Simulation summary

| formula | space group | method | remark | result |
|---|---|---|---|---|
| Nb4AsP3 | C2 | PET-OMAD-S (machine-learned potential) | - | shear modulus (Hill average) 88.61 GPa; Young's modulus (Hill average) 227.0 GPa; highest zone-centre vibration of the computed cell 379.8 cm⁻¹; energy of mixing from NbAs and NbP in the I41md structure 8.909 meV/atom; Poisson's ratio (Hill average) 0.281; longitudinal speed of sound in a polycrystal 6.444 km/s |
| SrMgAu2Si2 | P-3m1 | SevenNet-0 (machine-learned potential) | - | shear modulus (Hill average) 16.73 GPa; Young's modulus (Hill average) 46.61 GPa; elastic constant C11 118.4 GPa; elastic constant C12 84.01 GPa; elastic constant C13 57.36 GPa; elastic constant C33 69.70 GPa |
| hafnium titanium carbide HfTi₂C | Cmmm | MACE-MPA-0 (machine-learned potential) | - | shear modulus (Hill average) 39.53 GPa; Young's modulus (Hill average) 107.1 GPa; Poisson's ratio (Hill average) 0.355; longitudinal speed of sound in a polycrystal 4.795 km/s; transverse speed of sound in a polycrystal 2.274 km/s; elastic Debye temperature 305.2 K |
| MgCd3HgO5 | P1 | MACE-MPA-0 (machine-learned potential) | - | shear modulus (Hill average) 20.80 GPa; Young's modulus (Hill average) 58.11 GPa; highest zone-centre vibration of the computed cell 475.0 cm⁻¹; Poisson's ratio (Hill average) 0.397; longitudinal speed of sound in a polycrystal 4.296 km/s; transverse speed of sound in a polycrystal 1.777 km/s |
| Mg-Zr-Ir-Ga compound MgZrIrGa | F-43m | PET-OMat-S (machine-learned potential) | - | shear modulus (Hill average) 47.76 GPa; Young's modulus (Hill average) 128.3 GPa; elastic constant C11 160.4 GPa; elastic constant C12 125.0 GPa; elastic constant C44 90.34 GPa; Poisson's ratio (Hill average) 0.344 |
| Ga₂Al₂B₃Sb₇ | I-4m2 | PET-OMAD-S (machine-learned potential) | - | shear modulus (Hill average) 35.60 GPa; Young's modulus (Hill average) 90.71 GPa; elastic constant C11 119.0 GPa; elastic constant C12 29.89 GPa; elastic constant C13 49.29 GPa; elastic constant C33 107.9 GPa |
| potassium palladium sulfide K₂PdS₂ | Cmc2₁ | DFT-PBEsol | - | shear modulus (Hill average) 14.42 GPa; Young's modulus (Hill average) 38.18 GPa; highest zone-centre vibration of the computed cell 327.1 cm⁻¹; Poisson's ratio (Hill average) 0.324; longitudinal speed of sound in a polycrystal 4.035 km/s; transverse speed of sound in a polycrystal 2.059 km/s |
| CsRbLi₂Zn₂O₄ | C222 | DFT-PBEsol | - | shear modulus (Hill average) 25.94 GPa; Young's modulus (Hill average) 67.17 GPa; highest zone-centre vibration of the computed cell 543.8 cm⁻¹; energy of mixing from RbLiZnO2 and CsLiZnO2 in the I-4m2 structure 1.378 meV/atom; Poisson's ratio (Hill average) 0.295; longitudinal speed of sound in a polycrystal 4.250 km/s |
| BaSrAuAg | F-43m | PET-OMat-S (machine-learned potential) | - | shear modulus (Hill average) 10.92 GPa; Young's modulus (Hill average) 29.04 GPa; elastic constant C11 44.36 GPa; elastic constant C12 20.42 GPa; elastic constant C44 10.27 GPa; Poisson's ratio (Hill average) 0.330 |
| YK₂BiSeS₃ | Pm | PET-OMAD-S (machine-learned potential) | - | shear modulus (Hill average) 25.01 GPa; Young's modulus (Hill average) 62.19 GPa; Poisson's ratio (Hill average) 0.243; longitudinal speed of sound in a polycrystal 4.137 km/s; transverse speed of sound in a polycrystal 2.410 km/s; elastic Debye temperature 266.7 K |
| NaBaLaBr6 | P3 | DFT-PBEsol | - | shear modulus (Hill average) 14.15 GPa; Young's modulus (Hill average) 36.87 GPa; elastic constant C11 46.59 GPa; elastic constant C12 20.77 GPa; elastic constant C13 25.22 GPa |
| Sc3Ru2Al | P4/mmm | PET-OMat-S (machine-learned potential) | - | shear modulus (Hill average) 49.58 GPa; Young's modulus (Hill average) 129.1 GPa; elastic constant C11 183.0 GPa; elastic constant C12 71.96 GPa; elastic constant C13 80.06 GPa; elastic constant C33 148.0 GPa |
| Pd4PtAg4 | I4/mmm | MACE-MPA-0 (machine-learned potential) | - | shear modulus (Hill average) 42.71 GPa; Young's modulus (Hill average) 114.7 GPa; elastic constant C11 188.7 GPa; elastic constant C12 67.38 GPa; elastic constant C13 106.4 GPa; elastic constant C33 152.5 GPa |
| Cd5ZnS3Se3 | R3 | MACE-MPA-0 (machine-learned potential) | - | shear modulus (Hill average) 15.54 GPa; Young's modulus (Hill average) 41.86 GPa; elastic constant C11 65.71 GPa; elastic constant C12 36.76 GPa; elastic constant C13 30.64 GPa; elastic constant C33 82.81 GPa |
| BaCaAuAs | F-43m | PET-OMAD-S (machine-learned potential) | - | shear modulus (Hill average) 16.69 GPa; Young's modulus (Hill average) 44.61 GPa; elastic constant C11 91.36 GPa; elastic constant C12 22.59 GPa; elastic constant C44 9.81 GPa; Poisson's ratio (Hill average) 0.337 |
| Pd-Au-Ag compound PdAuAg | I4mm | SevenNet-l3i5 (machine-learned potential) | - | shear modulus (Hill average) 32.65 GPa; Young's modulus (Hill average) 90.30 GPa; elastic constant C11 180.6 GPa; elastic constant C12 87.37 GPa; elastic constant C13 119.3 GPa; elastic constant C33 144.5 GPa |
| Nb4Mo3Ru | Pmmm | MACE-MPA-0 (machine-learned potential) | - | shear modulus (Hill average) 93.66 GPa; Young's modulus (Hill average) 250.4 GPa; Poisson's ratio (Hill average) 0.337; longitudinal speed of sound in a polycrystal 6.340 km/s; transverse speed of sound in a polycrystal 3.146 km/s; elastic Debye temperature 411.4 K |
| Sr₂PdPtAg₂Ge₄ | C222 | MACE-MPA-0 (machine-learned potential) | - | shear modulus (Hill average) 24.94 GPa; Young's modulus (Hill average) 66.62 GPa; highest zone-centre vibration of the computed cell 180.7 cm⁻¹; energy of mixing from SrPdAgGe2 and SrPtAgGe2 in the I-4m2 structure -1.804 meV/atom; Poisson's ratio (Hill average) 0.335; longitudinal speed of sound in a polycrystal 3.610 km/s |
| rubidium tin aluminum fluoride RbSnAlF₆ | P1 | PET-MAD-S 1.6+D3(BJ) (machine-learned potential) | doubtful | shear modulus (Hill average) 15.37 GPa; Young's modulus (Hill average) 38.51 GPa; Poisson's ratio (Hill average) 0.253; longitudinal speed of sound in a polycrystal 3.314 km/s; transverse speed of sound in a polycrystal 1.907 km/s; elastic Debye temperature 255.3 K |
| Ba-Ni-Zn compound BaNi₃Zn₂ | P6/mmm | MACE-MPA-0 (machine-learned potential) | - | shear modulus (Hill average) 31.03 GPa; Young's modulus (Hill average) 81.18 GPa; elastic constant C11 103.7 GPa; elastic constant C12 49.31 GPa; elastic constant C13 49.58 GPa; elastic constant C33 134.4 GPa |
| K₅NaO₂S | Cm | DFT-PBEsol | - | shear modulus (Hill average) 7.52 GPa; Young's modulus (Hill average) 19.54 GPa; highest zone-centre vibration of the computed cell 329.8 cm⁻¹; energy of mixing from K6O2S and Na6O2S in the P-31m structure -2.992 meV/atom; Poisson's ratio (Hill average) 0.300; longitudinal speed of sound in a polycrystal 3.729 km/s |
| Ta₃Os₂RuFe₃Zn₃ | Imm2 | PET-OMat-S (machine-learned potential) | - | shear modulus (Hill average) 77.59 GPa; Young's modulus (Hill average) 206.9 GPa; highest zone-centre vibration of the computed cell 232.9 cm⁻¹; energy of mixing from TaRuFeZn and TaOsFeZn in the F-43m structure -0.851 meV/atom; Poisson's ratio (Hill average) 0.334; longitudinal speed of sound in a polycrystal 4.790 km/s |
| Nb3Ti2Mo4 | P-3m1 | DFT-PBEsol | - | shear modulus (Hill average) 47.70 GPa; Young's modulus (Hill average) 132.6 GPa; elastic constant C11 254.0 GPa; elastic constant C12 172.0 GPa; elastic constant C13 164.1 GPa; elastic constant C33 305.1 GPa |
| Ta3NbGa4 | Cm | PET-MAD-S 1.6 (machine-learned potential) | - | shear modulus (Hill average) 66.60 GPa; Young's modulus (Hill average) 175.1 GPa; highest zone-centre vibration of the computed cell 289.2 cm⁻¹; energy of mixing from NbGa and TaGa in the Cmcm structure -0.302 meV/atom; Poisson's ratio (Hill average) 0.314; longitudinal speed of sound in a polycrystal 4.604 km/s |